DFT results

Within PBE+D3(BJ), InGaPSb in R3m, #160 (+1.5% biaxial strain in the (0001) plane) (remark: without LO-TO splitting) is found to have a highest optical phonon frequency at Γ of 324 1/cm.
Within DFT-LDA, CrTiCN in Cm (remark: doubtful: it includes the strain energy of another functional's geometry) is found to have an E$_{form}$ of -0.9 eV per atom.
W4S7Te in P3m1 (+1.5% uniaxial strain along [11-20]) was studied in PET-OMAD-S+D3(BJ) (machine-learned potential), where its strain energy per atom equals 2.556 meV/atom and its uniaxial stress (tension positive) equals 3.204 GPa.
Within DFT (PBE), AgInPCl in P3m1, #156 is found to have a CBM effective mass of 0.11 m_e.